Calculated properties

CsF2, (001) thin film, t ≈ 11 Å, outermost F atoms replaced with Br
functional: PBEsol
remark: doubtful
distance from a replaced site to the nearest atom of the rest of the film: 2.063 Å